Within r2SCAN meta-GGA, Ca<sub>2</sub>PdAgP<sub>2</sub> [P-6m2] (keeping the Ca<sub>2</sub>PdCuP<sub>2</sub> lattice) is found to have a mean distance to the nearest neighbour of 2.573 Å and a mean distance from the Ag site to its 3 nearest neighbours of 2.329 Å.
SrO4Br2 [Ccce] (on the lattice of SrO4Cl2) was studied in rVV10, where its lowest optical phonon at the zone centre (negative if imaginary) equals 64.56 cm⁻¹.
ScGaN<sub>2</sub> [P2/m] was studied in HSE06 hybrid DFT, where its calculated band gap equals 2.46 eV.
Within r2SCAN+D3(BJ), Cs<sub>6</sub>OS<sub>2</sub> [P-3m1] is found to have a lowest optical phonon at the zone centre (negative if imaginary) of -29.23 cm⁻¹, a mean electronic relative permittivity of 3.879, a long-wavelength refractive index (mean over directions) of 1.970 and a birefringence (extraordinary less ordinary index) of 0.014.